{"formula": "Mg on Ga's site with added H near the interface of Al2O3 on GaN(0001)", "case": "6.2 Å deep in GaN, interface 1, Ga-face (0001) GaN/Al2O3", "xc": "DFT-HSE06", "remark": "one site in one model; not checked against measurements", "ΔE_rxn for passivation at E_F = (E_C + E_V)/2 of GaN (molecular H2 reservoir, negative = exothermic) [eV]": -0.05}
{"formula": "V_O–H complex near the interface of Al2O3 with As-terminated In0.5Ga0.5As(001)", "case": "depth 5.2 Å into a-Al2O3 above interface 1, the upper In0.5Ga0.5As(001) face with As termination", "xc": "DFT-r2SCAN", "remark": "one site in one model; a lower structure may be missing; not checked against measurements", "ΔE_rxn for passivation at E_F = (E_C + E_V)/2 of In0.5Ga0.5As (molecular H2 reservoir, negative = exothermic) [eV]": -0.56}
{"formula": "oxygen vacancy with an added hydrogen atom near the interface of orthorhombic Hf0.5Zr0.5O2(100) deposited on amorphous SiO2", "case": "5.7 Å into the a-SiO2 from interface 1", "xc": "DFT-r2SCAN", "remark": "one site in one model; includes a wider rearrangement of the stack; not checked against measurements", "passivation reaction energy with H2 molecules as atom reservoir (exothermic if negative), Fermi level at midgap of orthorhombic Hf0.5Zr0.5O2 [eV]": -0.39}
{"formula": "C dangling bond with three Si neighbors and an added H atom near the 4H-SiC(0001)/Al2O3 interface", "case": "1.0 Å into the 4H-SiC from its (000-1) carbon-face interface with Al2O3 (interface 2)", "xc": "HISS", "remark": "one site in one model; a lower structure may be missing; a lower state of another sort isn't counted; the same calculation in HSE06 missed its lab check", "reaction energy of defect passivation against molecular H2, with the Fermi level half the band gap above the 4H-SiC valence band edge (positive if endothermic, negative if exothermic) [eV]": -2.02}
{"formula": "C_Si–H complex near the Si(001)/Si3N4 interface", "case": "depth in Si = 3.8 Å, relative to interface 1", "xc": "HISS", "remark": "one site in one model; not checked against measurements", "ΔE_rxn for passivation (ref. molecular H2, E_F at Si midgap, neg. = exothermic) [eV]": -0.70}
{"formula": "In on Si's site with added H near the interface of pseudomorphic Si0.75Ge0.25 on Si(001)", "case": "at a depth of 3.4 Å in the Si0.75Ge0.25 from interface 1", "xc": "DFT-r2SCAN", "remark": "one site in one model; not checked against measurements", "ΔE_rxn for passivation at E_F = (E_C + E_V)/2 of Si0.75Ge0.25 (molecular H2 reservoir, negative = exothermic) [eV]": 0.59}
{"formula": "H added to a regular Si-Si bond near the interface of SiO2 on Si-strained Si0.75Ge0.25(001)", "case": "at a depth of 1.5 Å in the Si0.75Ge0.25 from interface 1", "xc": "DFT-r2SCAN", "remark": "one site in one model; the passivant doesn't stay bonded at the defect; the defect moves or rebonds away from this site; not checked against measurements", "ΔE_rxn for passivation at E_F = (E_C + E_V)/2 of Si0.75Ge0.25 (molecular H2 reservoir, negative = exothermic) [eV]": 0.20}
{"formula": "Ge dangling bond with three O back-bonds plus an added H atom near the interface between GeO2 and Ge(110)", "case": "2.0 Å into the a-GeO2 from interface 2", "xc": "DFT-r2SCAN", "remark": "one site in one model; a lower structure may be missing; not checked against measurements", "ΔE_rxn for passivation (ref. molecular H2, E_F at Ge midgap, neg. = exothermic) [eV]": -1.07}
{"formula": "O dangling bond (backed by one Si) with added H near the interface of SiO2 on 3C-SiC(001)", "case": "3.6 Å into the a-SiO2 from interface 1", "xc": "DFT-HSE06", "remark": "one site in one model; a lower structure may be missing; this method missed its lab check", "passivation reaction energy (negative if exothermic) exchanging atoms with H2 molecules (Fermi level at mid-gap of 3C-SiC) [eV]": -3.27}
{"formula": "near-interface Ge_Ga plus H in an a-HfO2/a-InGaZnO4 stack", "case": "2.9 Å into the a-InGaZnO4 from interface 1", "xc": "DFT-HSE06", "remark": "one site in one model; not checked against measurements", "ΔE of the passivation reaction with H2 molecules as reference, E_F = midgap of a-InGaZnO4 (ΔE < 0 exothermic) [eV]": -1.75}
{"formula": "Si vacancy with added 2 H near the interface of HfO2/SiO2 on Si(001)", "case": "depth 3.0 Å in the Si, upper (001) face against SiO2, interface 1", "xc": "DFT-HSE06", "remark": "one site in one model; a nearby site is lower; a lower state of another sort isn't counted; not checked against measurements", "ΔE_rxn for passivation (ref. molecular H2, E_F at Si midgap, neg. = exothermic) [eV]": -1.82}
{"formula": "N substituting for Si, plus added H, near the SiO2/Si(001) interface in structural model 3", "case": "0.8 Å into the a-SiO2 from interface 1", "xc": "HISS", "remark": "one site in one model; includes a wider rearrangement of the stack; its rebonding leaves an atom further out short of a bond; not checked against measurements", "ΔE_rxn for passivation (ref. molecular H2, E_F at Si midgap, neg. = exothermic) [eV]": -0.93}
{"formula": "C on O's site with added H near the interface of amorphous SiO2 on amorphous InGaZnO4", "case": "6.7 Å into the amorphous InGaZnO4 from interface 2", "xc": "DFT-r2SCAN", "remark": "one site in one model; includes a wider rearrangement of the stack; an unsure charge correction; its depth differs with its charge; the passivant doesn't stay bonded at the defect; a nearby site is lower; a lower state of another sort isn't counted; not checked against measurements", "ΔE of the passivation reaction with H2 molecules as reference, E_F = midgap of a-InGaZnO4 (ΔE < 0 exothermic) [eV]": -1.25}
{"formula": "V_O–H complex near the a-ZrO2/a-SiO2 interface", "case": "0.3 Å into the a-ZrO2 from interface 1", "xc": "HISS", "remark": "one site in one model; a lower structure may be missing; the passivant doesn't stay bonded at the defect; includes a wider rearrangement of the stack; not checked against measurements", "ΔE of the passivation reaction with H2 molecules as reference, E_F = midgap of a-ZrO2 (ΔE < 0 exothermic) [eV]": -0.82}
{"formula": "N on O's site with added H near the interface of amorphous Al2O3 on amorphous InGaZnO4", "case": "0.2 Å into the amorphous InGaZnO4 from interface 1", "xc": "DFT-r2SCAN", "remark": "one site in one model; includes a wider rearrangement of the stack; its depth differs with its charge; the passivant doesn't stay bonded at the defect; an unsure charge correction; not checked against measurements", "ΔE of the passivation reaction with H2 molecules as reference, E_F = midgap of a-InGaZnO4 (ΔE < 0 exothermic) [eV]": -1.11}
{"formula": "B on Si's site with added H near the interface of HfO2 on Si(001)", "case": "8.6 Å into the Si from interface 1, the upper (001) face of Si against HfO2", "xc": "DFT-HSE06", "remark": "one site in one model; not checked against measurements", "ΔE_rxn for passivation (ref. molecular H2, E_F at Si midgap, neg. = exothermic) [eV]": 0.49}
{"formula": "near-interface V_O–H defect in the m-HfO2(001)/a-SiO2 stack", "case": "0.6 Å into the a-SiO2 from interface 1", "xc": "DFT-HSE06", "remark": "one site in one model; the passivant doesn't stay bonded at the defect; a nearby site is lower; a lower state of another sort isn't counted; includes a wider rearrangement of the stack; not checked against measurements", "passivation reaction energy (negative if exothermic) exchanging atoms with H2 molecules (Fermi level at mid-gap of monoclinic HfO2) [eV]": 0.45}
{"formula": "Si dangling bond plus H, back-bonded to two Si and one O, near the interface of a Hf0.5Zr0.5O2/SiO2 stack on Si(001)", "case": "depth 0.6 Å in the Si, upper (001) face against SiO2, interface 1", "xc": "DFT-HSE06", "remark": "one site in one model; a lower structure may be missing; this method missed its lab check", "ΔE_rxn for passivation (ref. molecular H2, E_F at Si midgap, neg. = exothermic) [eV]": -1.25}
{"formula": "V_S + H near the interface of amorphous Al2O3 on single-layer MoS2", "case": "1.5 Å inside the MoS2 monolayer, measured from interface 1", "xc": "HISS", "remark": "one site in one model; not checked against measurements", "passivation ΔE referenced to molecular H2, midgap Fermi level of single-layer MoS2, negative if exothermic [eV]": -0.61}
{"formula": "regular Si-Si bond with added 2 H near the interface of SiO2 on relaxed Si0.5Ge0.5(001)", "case": "at a depth of 0.7 Å in the Si0.5Ge0.5 from interface 2", "xc": "HISS", "remark": "one site in one model; not checked against measurements", "ΔE_rxn for passivation at E_F = (E_C + E_V)/2 of Si0.5Ge0.5 (molecular H2 reservoir, negative = exothermic) [eV]": -0.18}
{"formula": "an O dangling bond (backed by two Al) with added H near the interface of amorphous Al2O3 on monolayer WSe2", "case": "1.3 Å into the amorphous Al2O3 from interface 1", "xc": "HISS", "remark": "one site in one model; a lower structure may be missing; not checked against measurements", "passivation ΔE referenced to molecular H2, midgap Fermi level of single-layer WSe2, negative if exothermic [eV]": -1.04}
{"formula": "•N≡Ga3 dangling bond with an added H, near the interface of Si3N4 on polar-face GaN", "case": "1.0 Å deep in GaN, interface 2, N-face (000-1) GaN/Si3N4", "xc": "HISS", "remark": "one site in one model; the defect moves or rebonds away from this site; a lower structure may be missing; not checked against measurements", "ΔE_rxn for passivation at E_F = (E_C + E_V)/2 of GaN (molecular H2 reservoir, negative = exothermic) [eV]": -1.38}